DFT results

ScInO3 (Imma, no. 74) by HSE06 -> frequency of the lowest Γ-point optical mode (negative values denote imaginary frequencies) 59.11 1/cm
Ca4O4Br3Cl (Cm, no. 8) by r2SCAN+D4 (remark: doubtful: it includes the strain energy of another functional's geometry) -> heat of formation -2.37 eV atom⁻¹
SnIrZrLi (F-43m, no. 216) by PBEsol -> cell volume per atom 16.5 A^3/atom
In2S2Te (I41md, no. 109) by r2SCAN -> heat of formation -0.66 eV atom⁻¹
ZrMnCu2Se4 (Amm2, no. 38), on the lattice of Cu2MnZrS4 by HSE06 (remark: doubtful) -> computed band gap E_g 2.07 eV
Mo2Nb (Fmmm, no. 69) by r2SCAN -> cell volume per atom 16.3 A^3/atom
HgMgNa2F6 (R3, no. 146), +1% uniaxial strain along [1-100] by revTPSS -> computed E_g^dir 3.248 eV
MgSc2Pd3 (P4/mmm), +3.6% uniaxial strain along [110] by TPSS (remark: doubtful) -> mean density of states in a window of roughly ±0.2 eV centred on E_F 0.509 states/eV per atom
TaYN2 (P63/mmc, no. 194) by PBEsol -> cell volume per atom 11.8 A^3/atom
Sc2KRbS4 (P-6m2, no. 187) by PBEsol -> Θ_D (elastic) 376.1 K
platinum disulphide (P63mc, no. 186) by r2SCAN+D3(BJ) -> Γ-point frequency of the computational cell's topmost phonon branch 348.5 1/cm
Ca2O2Cl3 (C2/m), -3% uniaxial strain along [100] by PBEsol -> mean density of states in a window of roughly ±0.2 eV centred on E_F 0.624 states/eV per atom, strain energy per atom 1.318 meV/atom, uniaxial stress (+ tensile, − compressive) -0.624 GPa
VTiSn2C4 (P3m1), on the lattice of HfTiSn2C4 by r2SCAN -> frequency of the lowest Γ-point optical mode (negative values denote imaginary frequencies) 64.83 1/cm
Ag2AcLaSe4 (P2/m) by r2SCAN -> average high-frequency dielectric constant 7.644, static refractive index n(0) averaged over directions 2.765
Al3NP2 (P63mc, no. 186), at 5 GPa by HSE06 -> computed band gap E_g 0.95 eV
yttrium sesquisulfide (R-3, no. 148) by HSE12+SOC -> computed E_g^dir 3.945 eV; vs measured: Y2S3 (monoclinic, P21/m): band gap 2.58 eV